Simulation summary

formula	symmetry	case	functional	remark	result
rutile titanium dioxide	P4_2/mnm, #136	substitutional Ni impurity at the Ti site, charge -2, spin 1, about D2h symmetry, nucleus: O with 2 Ti at 1.86 to 1.87 Å and 1 Ni at 2.05 Å, 2.05 Å from the atom with the most spin, mean of 4 alike	r2SCAN on HSE06 geometries	-	¹⁷O quadrupolar coupling constant C_Q 1.50 MHz; ∫(ρ↑ − ρ↓) dV over the atom's Voronoi cell 0.044 electrons
Si(110) surface with each topmost Si atom bonded to one H atom	-	etch step (*Si)(*SiH)2Si(CH3) + HCl(g) → (*Si)(*SiH)SiCl(CH3) + *SiH2 (HCl breaking the Si-Si chain bond), simulation box with 1.25 nm² in-plane area	HSE06-D3(BJ)//r2SCAN+rVV10 with a ωB97M-V cluster correction	r2SCAN+rVV10 missed its lab check on barriers	activation energy E_a with respect to the adsorbed reactant state 1.91 eV; E_TS (relative to separated reactants) 1.75 eV; reverse activation energy 0.45 eV; overall reaction barrier, taken as the greatest climb from any state to one after it 1.91 eV
theta-aluminum oxide	C2/m, #12	Hf–N defect pair (Hf_{Al}–N_{O}), global-minimum configuration found for each charge state	r2SCAN	not checked against measurements	relaxation volume (charge state -1, electron reservoir at the VBM) 14.4 Å^3; relaxation volume of the defect with charge -1, electron chemical potential at the CBM 7.2 Å^3
dimerized Ge(100)-(2×1) with one terminal Ge-H bond per dimer atom	-	etch step (*Ge)2(*GeH)Ge• + HCl(g) → (*Ge)2(*GeH)GeCl + H(g) (the dangling bond taking Cl from HCl), simulation box with 1.28 nm² in-plane area	transition-state theory on rev-vdW-DF2//r2SCAN+rVV10	r2SCAN+rVV10 missed its lab check on barriers; semilocal DFT tends to lower or remove radicals' barriers	log10 of the reaction rate per free site in s⁻¹ from the gas phase at 1 Torr and 25 °C -9.0; log10 of the reaction rate per free site in s⁻¹ from the gas phase at 1 Torr and 250 °C -3.3; log10 of the reaction rate per free site in s⁻¹ from the gas phase at 1 Torr and 600 °C 0.0; log10 of the elementary-step rate constant in s⁻¹ from the adsorbed state at T = 25 °C -3.7; log10 of the elementary-step rate constant in s⁻¹ from the adsorbed state at T = 250 °C 3.6
solid Au(CNtBu)(CF3) (CF3 has SMILES F[C-](F)F)	-	molecular crystal, space group P21/c, 8 formula units per primitive cell, an ordered model of a disordered crystal	rev-vdW-DF2	this method missed its lab check on differences between like compounds; melting and decomposition are ignored; this method overstates metal-organics' vapor pressures, on average over tenfold; a very soft mode may overstate the entropy and pressure; this functional's sublimation energies depend on the pseudopotentials	log10 of the vapor pressure in Pa at 25 °C -2.6; log10 of the vapor pressure in Pa at 75 °C 0.0; log10 of the vapor pressure in Pa at 125 °C 1.9; log10 of the vapor pressure in Pa at 175 °C 3.3; solid–vapour equilibrium temperature at 1 Torr 406 K
adsorbed W monomer on Cu(110) stretched biaxially by 1.5%	-	-	transition-state theory on PBEsol with r2SCAN+rVV10's prefactor	not checked against measurements; the adatom is metastable, as it's lower once it enters or rearranges the surface; functionals disagree on its spin; the prefactor is assumed, and may be tenfold off; only a scale, as the barrier is under 3 kT	adatom-surface atom exchange rate per path at 250 °C 2e+11 s⁻¹; adatom-surface atom exchange rate per path at 400 °C 3.6e+11 s⁻¹
Ir(CH2CHCH2)(CO)3(a) → Ir(CH2CHCH2)(CO)2(a) + CO(a) on Ir(111) precovered with 5.6 × 10¹⁴ NH/cm²	-	slab area 1.61 × 10⁻¹⁴ cm² per cell	optB88-vdW//rev-vdW-DF2	the same calculation in rev-vdW-DF2 missed its lab check on clean surfaces' barriers; the layer has a lower arrangement that the search missed; the layer rearranges into a higher form than its reference, and a lower one may exist; the search may have missed a lower arrangement of the layer	E_TS relative to the gas-phase reactant -2.70 eV
a Ga dangling bond (backed by three N) near the interface of SiO2 on the polar faces of Al0.25Ga0.75N	-	0.6 Å into the Al0.25Ga0.75N from interface 1, the metal face, (0001), of Al0.25Ga0.75N against SiO2, total charge 0, reaction: among the atoms of Ga-Cl + H2O, a step that breaks Al-Cl and forms Al-O	RPBE	one path at one site in one model; a more direct path may be much lower; may include a change elsewhere in the stack; the reactants have a lower arrangement; not checked against measurements	forward reaction barrier 0.45 eV
α-quartz silica	-	S–O defect pair (S_{O}–O_{i}), charge +1, spin 1/2, about C1 symmetry, nucleus: O with 1 S at 1.57 Å and 1 Si at 1.69 Å, 1.57 Å from the atom with the most spin	HSE06	-	¹⁷O principal hyperfine coupling constant (smallest in magnitude) 15.9 MHz; intermediate-magnitude principal value of the ¹⁷O hyperfine tensor 16.0 MHz; ¹⁷O A-tensor eigenvalue of largest magnitude -101 MHz; core contribution to the ¹⁷O Fermi contact term 32.1 MHz
PZT 50/50	R3m, #160	substitutional Cr impurity at the Zr site	DD-RSH-CAM	less sure for a partly filled d or f shell; a charge may not be stable; this method missed its lab check	ε(2+/+) − E_v 0.38 eV
reaction AlH3(N(CH3)3)* → AlH3* + N(CH3)3* on Mo(110) precovered with 2.3 acac per nm²	-	1.75 nm² cell, acac: acetylacetonate	harmonic transition-state theory on RPBE//rev-vdW-DF2	the layer has a lower arrangement that the search missed; only an estimate, as no saddle converged; may be too fast, as any rise to the separated fragments isn't counted	base-10 logarithm of the reaction probability per incident gas molecule at 300 °C, if not blocked by the layer 0.0
cobalt monosilicide	P2_13, #198	freestanding 0.62-nm-thick (110)-oriented thin film, N = 12 layers, Si-terminated both sides, cleaved 0.58 Å above the next mixed Co/Si layer, H coverage 3.7 nm⁻² (ordered, top face only)	RPBE on rescaled r2SCAN geometries	functionals differ widely on its moments	electronic density of states D(E_F) per atom of the conducting material 0.520 states/(eV atom)
amorphous In-Ga-Zn oxide (In:Ga:Zn = 2:1:3)	-	O atom (bonded to 3 In and 1 Ga; 3.14 Å from the defect) at an O vacancy (charge 0; the missing O was bonded to 1 Ga and 3 Zn; nearest metals Ga at 1.6 Å, Zn at 1.7 Å, Zn at 1.9 Å, Zn at 2.4 Å and Zn at 3.4 Å)	HSE06 on r2SCAN geometries	such values missed their lab check; a learned potential made the glass	C_Q(¹⁷O) 2.47 MHz
gas-phase ligand-exchange reaction Mo(CH2CHCH2)4 + Al(CH3)3 → Mo(CH2CHCH2)3(CH3) + Al(CH2CHCH2)(CH3)2	-	-	PW6B95-D3(BJ)//ωB97X-D3(BJ)	not checked against measurements; the saddle lies below the separated products; part of the path wasn't followed, so the barrier may be higher	activation enthalpy ΔH‡ at 298 K for the singlet pathway from isolated reactants 73.1 kJ mol⁻¹
lanthanum-doped HfO2/SiO2 on (001) silicon	-	Si atom (bonded to 1 H at 1.49 Å and 3 O at 1.62 to 1.64 Å; bonded to the added H; 1.5 Å into the amorphous HfO2 from the SiO2/HfO2 interface nearest the channel's upper face) at an O vacancy with added H (charge +1; at the SiO2/HfO2 interface nearest the channel's upper face) in a stack	PBEsol ΔSCF on HSE06 geometries	atoms' shifts narrowly missed their lab check; one small model of the interface; includes a wider rearrangement of the stack; atoms move off their sites; a final state kept from drawing electrons into an empty level; the frozen core made Si's shifts 12% too large in test molecules	ΔE_B(Si 2p) relative to the same atom in the defect-free system -0.12 eV; initial-state part of the defect-induced Si 2p BE shift (same atom, with vs. without the defect) -0.04 eV; final-state contribution to the Si 2p core-level shift relative to the same atom without the defect -0.08 eV
indium-vacancy–hydrogen complex near the interface of an amorphous HfO2 film on amorphous In2O3	-	in the amorphous In2O3, 0.8 Å away from interface 1	HSE06	one site in one model; includes a wider rearrangement of the stack; not checked against measurements	passivation reaction energy at the midgap Fermi level of amorphous In2O3, chemical potential set by H2 molecules (negative if exothermic) -2.40 eV
SiH2I2* → SiHI2* + H* on the Si-terminated tetragonal WSi2(112) surface with 6.4 CH/nm² preadsorbed	-	slab area 1.24 × 10⁻¹⁴ cm² per cell	RPBE//rev-vdW-DF2	the surface itself rearranges; the layer rearranges into a higher form than its reference, and a lower one may exist; any barrier to entering the layer is left out; the saddle is mainly another motion than the bond's breaking	E_TS relative to the gas-phase reactant 1.06 eV
Ti2AlC	P6_3/mmc, #194	diffusion of interstitial In	PBEsol on r2SCAN geometries	not checked against measurements	barrier to migration parallel to the (001) plane 0.74 eV; upper limit on the migration energy for diffusion in all three dimensions 9.16 eV; solution energy at the highest saddle point, relative to bulk In 1.59 eV
gaseous ZnH(NEt2)	-	name: (diethylamido)hydridozinc	binary-encounter-Bethe (BEB) theory on G0W0 levels//ωB97X-D3(BJ)	this method missed its lab check	peak electron-impact TICS 17.4 Å²
OH-terminated amorphous InGaZnO4 (6.9 OH nm⁻²)	-	band of the Si-H stretch of SiH3 bonded to O (the highest in wavenumber of 3 such; one mode per cell) at the reacting site after the step O-H* + SiH3(NiPr2) → O-SiH3* + HNiPr2, computational cell 1.2 nm² in area	rev-vdW-DF2	such values missed their lab check in r2SCAN+rVV10; one small patch, and a learned potential made the glass; the product may have lower forms	harmonic vibrational frequency 2162 cm^-1
solid MgF2	P42/mnm	etch reaction MgF2(s) + iPrOH(g) → MgF(OiPr)(g) + HF(g)	rev-vdW-DF2//r2SCAN+rVV10	only r2SCAN+rVV10 has a lab check's verdict	total reaction energy per atom removed 4.47 eV
the aqueous oxidation of the Ge-Si bond of Ge(OH)3-SiH3 (a cluster model of SiGe) by HO2⁻	-	3 further explicit waters, etchant at 1 mol/L, multistep oxidation	B3LYP-D4/C-PCM	this method missed its lab check; ωB97M-V's barriers for Ge and SiGe are far above those from measured etch rates	Gibbs energy change at 25 °C on going from the structure at the foot of the ωB97M-V barrier to the one at its top 78.4 kJ mol⁻¹
amorphous In2O3 (a-In2O3)	-	O atom (bonded to 4 In at 2.13 to 2.29 Å), non-defective cell, melt-quench realization 6	LAK on r2SCAN geometries	such values missed their lab check; a learned potential made the glass	C_Q(¹⁷O) -0.85 MHz
RuSi	Pm-3m	Sb migration by the vacancy mechanism, on Si's site, paired with a vacancy of Si	RPBE on r2SCAN geometries	the same calculation in r2SCAN missed its lab check	E_a for diffusion at constant c_v 2.03 eV